formula; space group; system; theory; remark; result
p(2×2)-O/Ir(111) (0.25 ML, fcc hollow); -; reacted XeF2 (split into Xe (on Ir) and 2 × F (on Ir)), coverage 0.98 × 10¹⁴ cm⁻²; r²SCAN on r²SCAN+rVV10 geometries; other products may be lower; work function of the adsorbate-covered surface 5.93 eV
surface reaction MoNBr3(ads) → MoNBr2(ads) + Br(ads) on the Mo/N-terminated (001) plane of β-Mo2N; -; -; r²SCAN+rVV10//rev-vdW-DF2; "the same calculation in rev-vdW-DF2 missed its lab check; the barrier may be far too high, as the path may not begin at the reactant's lowest pose"; activation energy from the adsorbed reactant 0.38 eV
Si0.5Ge0.5(100)(2×1) surface with one hydrogen atom bonded to each end of every dimer; -; "surface Ge atom (bonded to H and 2 Ge; 0.3 Å above the adsorbate-free surface's top heavy atom) beside intact adsorbed 1,3-dimethylimidazol-2-ylidene, coverage 0.82 × 10¹⁴ cm⁻²"; r²SCAN+rVV10; "one random arrangement of the alloy; at best metastable, as a reacted form is lower; a bond of the surface opens"; "germanium–hydrogen bond length 1.58 Å; length of the shortest germanium–germanium bond 2.46 Å; max. Ge-Ge bond distance 2.48 Å"
isolated neutral Sc–Fe diatomic system; -; lowest-energy electronic solution found, classical scattering integral over the repulsive part of the pair potential, Sc impact on Fe at rest, energy as E_lab; scalar-relativistic r²SCAN; not checked against measurements; "Sn at 181 eV 252 eV Å²; Sn at 542 eV 475 eV Å²; Sn at 1805 eV 878 eV Å²; Sn at 5415 eV 1300 eV Å²"
holes self-trapped as a peroxide in the +2 charge state in amorphous indium gallium oxide (In:Ga atomic ratio 3:1); -; localized within a few Å of an O site at the valence band maximum, originally coordinated by three In at 2.02, 2.05 and 2.10 Å; r²SCAN; "a learned potential made the glass; not checked against measurements, and a related check on crystals missed; a single hole may be bound too weakly; one site in one model"; effective electron correlation energy (U) -0.25 eV
4H-silicon carbide; P6_3mc, no. 186; Si vacancy complexed with interstitial F, 4H polytype, charge -1, spin 1, on the hexagonal site of Si, about Cs symmetry, nucleus: Si with 4 C at 1.81 to 1.91 Å, 1.81 Å from the atom with the most spin, mean of 2 alike; DD-PBE0 on HSE06 geometries; the isotropic part lacks core polarization; "²⁹Si isotropic hf coupling (Axx + Ayy + Azz)/3 11.4 MHz; ²⁹Si anisotropic hyperfine parameter b (with A∥ = a + 2b) -0.27 MHz"
O2 on Se's site in free-standing monolayer 1T-SnSe2; -; -; dielectric-dependent range-separated hybrid r²SCAN; "the same atoms are lower as another defect; one charge is never the lowest in HSE06 (negative U); such values missed their lab check"; "(+2/+1) level relative to the valence band maximum 0.70 eV; (+2/+1) level's depth below the conduction band minimum 1.66 eV; (+2/+1) charge transition level relative to the vacuum level -6.34 eV"
amorphous InGaZnO4; -; "Zn atom (bonded to 5 O; to 4 O without the defect; 3.41 Å from the defect) at an O vacancy (charge +2; the missing O was bonded to 2 In and 2 Zn; nearest metals Zn at 2.2 Å, In at 2.3 Å, In at 2.4 Å, Zn at 2.5 Å and Zn at 3.4 Å)"; HSE06 on r²SCAN geometries; "such values missed their lab check; a learned potential made the glass"; nuclear quadrupole coupling constant C_Q of ⁶⁷Zn -25.7 MHz
fragmentation of an isolated Co(CO)(NO)(N2) molecule into Co(NO)(N2)⁻ and CO upon electron attachment; -; -; r²SCAN-D4//ωB97X-D3(BJ); not checked against measurements; thermochemical reaction threshold ΔE(0 K) 0.42 eV
bare Ru(0001) surface; -; "reaction Ru(dmbd)(CO)3 → Ru(dmbd)(CO)2* + CO* (Ru(dmbd)(CO)3 = tricarbonyl(2,3-dimethylbutadiene)ruthenium) at a full inhibitor layer of trimethoxy(propyl)silane (bound by Si(nPr)(OMe)3 → SiC6H15O3* + ½ H2; 1.9 per nm²), less one molecule per cell,, 1.57 nm² supercell"; rev-vdW-DF2//r²SCAN+rVV10; "not checked against measurements; from a constrained structure, not a true saddle"; transition-state level, with the zero of energy at the separated reactants -3.25 eV
amorphous Al2O3 with 7.2 OH per nm²; -; "reaction C6H5S* + H2 → PhSH + H* at a full inhibitor layer of benzenethiol (bound by PhSH + OH* → C6H5S* + H2O; 2.7 per nm²), 1.11 nm² cell, gas at 10 Pa"; transition-state theory on optB88-vdW//r²SCAN+rVV10; "r2SCAN+rVV10 missed its lab check on layers' densities and losses; a higher saddle may lie on the way; includes a surface proton's move; one patch of a glass that a learned potential made; other bonds change too; the reference surface relaxed to a lower form; the slab has a lower form"; "Arrhenius activation energy at 250 °C, relative to the adsorbed state 1.40 eV; log k (base 10, k in s⁻¹) for the surface reaction from the adsorbed state at 250 °C -2.4"
Ru in the Mo Σ17 (530)[001] symmetric tilt GB (bcc); -; one solute per 0.87 nm² of boundary area; r²SCAN; not checked against measurements; energy change on moving the solute from a substitutional site in bulk Mo to its most stable site on either fracture surface -0.96 eV